formula, functional, remark, BDE at 0 K [eV]
the gas-phase dissociation Ir(NH2)3 → Ir(NH2)2 + NH2, ωB97M-V//ωB97X-D3(BJ), "not checked against measurements; includes a large, rough spin-orbit shift", 3.32
the gas-phase dissociation TiCl(NH3) → Ti(NH3) + Cl, r²SCAN-D4//ωB97X-D3(BJ), not checked against measurements; a ground state's spin is unsure, 5.32